When a film, in (100) orientation, of Ba$_2$PdPt (around 11 Å in thickness, indices relative to the ordered structure's axes, outermost Pd exchanged for Rh) is calculated with r2SCAN, the electronic DOS in a window of about ±0.2 eV centered on the Fermi energy is 0.518 states/eV per atom.